Q: What does binary-encounter-Bethe (BEB) theory on Hartree-Fock orbitals with an ωB97M-V threshold give for gaseous Ru(CO)(PF3) (name: carbonyl(trifluorophosphine)ruthenium) (remark: not checked against measurements; Hartree-Fock's electronic state may differ from DFT's; a ground state's spin is unsure)?
A: The peak value of the total electron ionisation cross-section Q_ion is 13.8 Å² and the electron impact energy at maximum σ_ion is 94 eV.

Q: What does binary-encounter-Bethe (BEB) theory on Hartree-Fock orbitals with an ωB97M-V threshold give for gaseous SiF3Br (name: bromotrifluorosilane) (remark: not checked against measurements; its ionization threshold is unsure)?
A: The peak value of the total electron ionisation cross-section Q_ion is 8.12 Å² and the electron impact energy at maximum σ_ion is 92 eV.

Q: What does binary-encounter-Bethe (BEB) theory on Hartree-Fock orbitals with an ωB97M-V threshold give for gaseous Fe(CO)4(CNMe) (name: tetracarbonyl(methyl isocyanide)iron) (remark: not checked against measurements; its ionization threshold is unsure; Hartree-Fock's electronic state may differ from DFT's)?
A: The peak value of the total electron ionisation cross-section Q_ion is 19.1 Å² and the electron impact energy at maximum σ_ion is 98 eV.

Task: estimate the binary-encounter-Bethe (BEB) theory on Hartree-Fock orbitals with an ωB97M-V threshold result for gaseous AlH2(PH3) (name: dihydrido(phosphine)aluminium) (remark: not checked against measurements).
Answer: peak value of the total electron ionisation cross-section Q_ion 9.52 Å² and electron impact energy at maximum σ_ion 53 eV

Q: What does binary-encounter-Bethe (BEB) theory on Hartree-Fock orbitals with an ωB97M-V threshold give for gaseous BCl3 (name: boron trichloride) (remark: not checked against measurements)?
A: The peak value of the total electron ionisation cross-section Q_ion is 10.4 Å² and the electron impact energy at maximum σ_ion is 72 eV.

Task: estimate the binary-encounter-Bethe (BEB) theory on Hartree-Fock orbitals with an ωB97M-V threshold result for gaseous TaCpCl4 (name: tetrachloro(cyclopentadienyl)tantalum) (remark: not checked against measurements; Hartree-Fock's electronic state may differ from DFT's).
Answer: peak value of the total electron ionisation cross-section Q_ion 25.9 Å² and electron impact energy at maximum σ_ion 73 eV

Q: What does binary-encounter-Bethe (BEB) theory on Hartree-Fock orbitals with an ωB97M-V threshold give for gaseous RhCp(C2H4) (name: (cyclopentadienyl)(ethylene)rhodium) (remark: not checked against measurements; Hartree-Fock's electronic state may differ from DFT's)?
A: The peak value of the total electron ionisation cross-section Q_ion is 21.9 Å² and the electron impact energy at maximum σ_ion is 75 eV.

Task: estimate the binary-encounter-Bethe (BEB) theory on Hartree-Fock orbitals with an ωB97M-V threshold result for gaseous Ti(iPr)(OMe)3 (name: isopropyltrimethoxotitanium) (remark: not checked against measurements; Hartree-Fock's electronic state may differ from DFT's).
Answer: peak value of the total electron ionisation cross-section Q_ion 24.2 Å² and electron impact energy at maximum σ_ion 82 eV

Q: What does binary-encounter-Bethe (BEB) theory on Hartree-Fock orbitals with an ωB97M-V threshold give for gaseous AlMe2(OEt) (name: ethoxodimethylaluminium) (remark: not checked against measurements)?
A: The peak value of the total electron ionisation cross-section Q_ion is 15.6 Å² and the electron impact energy at maximum σ_ion is 75 eV.

Task: estimate the binary-encounter-Bethe (BEB) theory on Hartree-Fock orbitals with an ωB97M-V threshold result for gaseous Co(allyl)(CO) (name: (allyl)(carbonyl)cobalt) (remark: not checked against measurements; its ionization threshold is unsure; Hartree-Fock's electronic state may differ from DFT's).
Answer: peak value of the total electron ionisation cross-section Q_ion 12.4 Å² and electron impact energy at maximum σ_ion 85 eV

Q: What does binary-encounter-Bethe (BEB) theory on Hartree-Fock orbitals with an ωB97M-V threshold give for gaseous Ir(O)H (name: hydridooxoiridium) (remark: not checked against measurements; Hartree-Fock's electronic state may differ from DFT's)?
A: The peak value of the total electron ionisation cross-section Q_ion is 7.36 Å² and the electron impact energy at maximum σ_ion is 80 eV.

Task: estimate the binary-encounter-Bethe (BEB) theory on Hartree-Fock orbitals with an ωB97M-V threshold result for gaseous Ti(NEtMe)2 (name: bis(ethylmethylamido)titanium) (remark: not checked against measurements; Hartree-Fock's electronic state may differ from DFT's).
Answer: peak value of the total electron ionisation cross-section Q_ion 25.0 Å² and electron impact energy at maximum σ_ion 75 eV

Task: estimate the binary-encounter-Bethe (BEB) theory on Hartree-Fock orbitals with an ωB97M-V threshold result for gaseous Ti(OiPr)2 (name: diisopropoxotitanium) (remark: not checked against measurements; Hartree-Fock's electronic state may differ from DFT's).
Answer: peak value of the total electron ionisation cross-section Q_ion 22.4 Å² and electron impact energy at maximum σ_ion 80 eV

Task: estimate the binary-encounter-Bethe (BEB) theory on Hartree-Fock orbitals with an ωB97M-V threshold result for gaseous Cu(acac)(NCMe) (name: (acetonitrile)(acetylacetonato)copper) (remark: not checked against measurements; its ionization threshold is unsure; Hartree-Fock's electronic state may differ from DFT's).
Answer: peak value of the total electron ionisation cross-section Q_ion 23.2 Å² and electron impact energy at maximum σ_ion 88 eV

Q: What does binary-encounter-Bethe (BEB) theory on Hartree-Fock orbitals with an ωB97M-V threshold give for gaseous Ni(CO) (name: carbonylnickel) (remark: not checked against measurements; its ionization threshold is unsure; Hartree-Fock's electronic state may differ from DFT's)?
A: The peak value of the total electron ionisation cross-section Q_ion is 6.68 Å² and the electron impact energy at maximum σ_ion is 112 eV.

Q: What does binary-encounter-Bethe (BEB) theory on Hartree-Fock orbitals with an ωB97M-V threshold give for gaseous V(OH)2 (name: dihydroxovanadium) (remark: not checked against measurements; Hartree-Fock's electronic state may differ from DFT's)?
A: The peak value of the total electron ionisation cross-section Q_ion is 7.21 Å² and the electron impact energy at maximum σ_ion is 94 eV.

Task: estimate the binary-encounter-Bethe (BEB) theory on Hartree-Fock orbitals with an ωB97M-V threshold result for gaseous NbCl3 (name: niobium trichloride) (remark: not checked against measurements; Hartree-Fock's electronic state may differ from DFT's).
Answer: peak value of the total electron ionisation cross-section Q_ion 13.2 Å² and electron impact energy at maximum σ_ion 72 eV

Task: estimate the binary-encounter-Bethe (BEB) theory on Hartree-Fock orbitals with an ωB97M-V threshold result for gaseous GeMeCl (name: chloro(methyl)germanium) (remark: not checked against measurements).
Answer: peak value of the total electron ionisation cross-section Q_ion 9.85 Å² and electron impact energy at maximum σ_ion 64 eV

Task: estimate the binary-encounter-Bethe (BEB) theory on Hartree-Fock orbitals with an ωB97M-V threshold result for gaseous TaO2I (name: iododioxotantalum) (remark: not checked against measurements; Hartree-Fock's electronic state may differ from DFT's).
Answer: peak value of the total electron ionisation cross-section Q_ion 11.3 Å² and electron impact energy at maximum σ_ion 73 eV

Q: What does binary-encounter-Bethe (BEB) theory on Hartree-Fock orbitals with an ωB97M-V threshold give for gaseous GeH(OMe)3 (name: trimethoxygermane) (remark: not checked against measurements)?
A: The peak value of the total electron ionisation cross-section Q_ion is 15.5 Å² and the electron impact energy at maximum σ_ion is 85 eV.

Task: estimate the binary-encounter-Bethe (BEB) theory on Hartree-Fock orbitals with an ωB97M-V threshold result for gaseous CHClI (name: chloroiodomethyl radical) (remark: not checked against measurements).
Answer: peak value of the total electron ionisation cross-section Q_ion 10.4 Å² and electron impact energy at maximum σ_ion 63 eV

Q: What does binary-encounter-Bethe (BEB) theory on Hartree-Fock orbitals with an ωB97M-V threshold give for gaseous SnHMe2 (name: hydridodimethyltin) (remark: not checked against measurements)?
A: The peak value of the total electron ionisation cross-section Q_ion is 10.8 Å² and the electron impact energy at maximum σ_ion is 62 eV.

Task: estimate the binary-encounter-Bethe (BEB) theory on Hartree-Fock orbitals with an ωB97M-V threshold result for gaseous SiMe2(OiPr) (name: isopropoxodimethylsilicon) (remark: not checked against measurements).
Answer: peak value of the total electron ionisation cross-section Q_ion 18.3 Å² and electron impact energy at maximum σ_ion 75 eV

Q: What does binary-encounter-Bethe (BEB) theory on Hartree-Fock orbitals with an ωB97M-V threshold give for gaseous Al(NMe2)2 (name: bis(dimethylamido)aluminium) (remark: not checked against measurements)?
A: The peak value of the total electron ionisation cross-section Q_ion is 18.7 Å² and the electron impact energy at maximum σ_ion is 72 eV.

Task: estimate the binary-encounter-Bethe (BEB) theory on Hartree-Fock orbitals with an ωB97M-V threshold result for gaseous ZnEt(CF3) (name: ethyl(trifluoromethyl)zinc) (remark: not checked against measurements).
Answer: peak value of the total electron ionisation cross-section Q_ion 12.0 Å² and electron impact energy at maximum σ_ion 98 eV

Task: estimate the binary-encounter-Bethe (BEB) theory on Hartree-Fock orbitals with an ωB97M-V threshold result for gaseous MoCl(NCMe)2 (name: bis(acetonitrile)chloromolybdenum) (remark: not checked against measurements; Hartree-Fock's electronic state may differ from DFT's).
Answer: peak value of the total electron ionisation cross-section Q_ion 22.0 Å² and electron impact energy at maximum σ_ion 72 eV

Q: What does binary-encounter-Bethe (BEB) theory on Hartree-Fock orbitals with an ωB97M-V threshold give for gaseous ZnH(SH) (name: hydrido(sulfanyl)zinc) (remark: not checked against measurements)?
A: The peak value of the total electron ionisation cross-section Q_ion is 7.34 Å² and the electron impact energy at maximum σ_ion is 66 eV.

Task: estimate the binary-encounter-Bethe (BEB) theory on Hartree-Fock orbitals with an ωB97M-V threshold result for gaseous NiO (name: nickel monoxide) (remark: not checked against measurements; its ionization threshold is unsure; Hartree-Fock's electronic state may differ from DFT's).
Answer: peak value of the total electron ionisation cross-section Q_ion 4.13 Å² and electron impact energy at maximum σ_ion 100 eV

Q: What does binary-encounter-Bethe (BEB) theory on Hartree-Fock orbitals with an ωB97M-V threshold give for gaseous PtH2 (name: platinum dihydride) (remark: not checked against measurements; Hartree-Fock's electronic state may differ from DFT's)?
A: The peak value of the total electron ionisation cross-section Q_ion is 7.43 Å² and the electron impact energy at maximum σ_ion is 72 eV.

Task: estimate the binary-encounter-Bethe (BEB) theory on Hartree-Fock orbitals with an ωB97M-V threshold result for gaseous Si(OH)(OMe)3 (name: hydroxytrimethoxysilane) (remark: not checked against measurements).
Answer: peak value of the total electron ionisation cross-section Q_ion 16.7 Å² and electron impact energy at maximum σ_ion 88 eV

Task: estimate the binary-encounter-Bethe (BEB) theory on Hartree-Fock orbitals with an ωB97M-V threshold result for gaseous IrHCl3 (name: trichlorohydridoiridium) (remark: not checked against measurements; its ionization threshold is unsure; Hartree-Fock's electronic state may differ from DFT's).
Answer: peak value of the total electron ionisation cross-section Q_ion 13.9 Å² and electron impact energy at maximum σ_ion 75 eV

Q: What does binary-encounter-Bethe (BEB) theory on Hartree-Fock orbitals with an ωB97M-V threshold give for gaseous Zn(NH2)2 (name: diamidozinc) (remark: not checked against measurements)?
A: The peak value of the total electron ionisation cross-section Q_ion is 8.04 Å² and the electron impact energy at maximum σ_ion is 84 eV.